HSEsol predicts that a two-dimensional structure of Li<sub>2</sub>HfBr<sub>6</sub> (space group P-31m) (1L) has a theoretical minimum direct band gap of 4.571 eV.
In the lab, bulk UO3 (phase not stated) shows a band gap of 2.3 eV. HISS predicts that UO<sub>3</sub>(100) (space group P2<sub>1</sub>2<sub>1</sub>2<sub>1</sub>) (7.8 Å thick film) has a theoretical bandgap of 4.6 eV.